Computed values

α-cristobalite SiO2(101) surface with 4.9 single silanol groups per nm², band of the bend of OH bonded to Hf (mixed with the torsion of OH bonded to Si; one mode per cell) at the reacting site after the step O-HfCl3* + H2O → O-HfCl2(OH)* + HCl (earlier: HfCl4 binds at O-H and loses Cl as HCl), lateral cell size 1.6 nm²
functional: rev-vdW-DF2
remark: not checked against measurements; the product may have lower forms; less sure, as it couples to atoms that were held
infrared intensity (per cell, field normal to the surface): 21 km/mol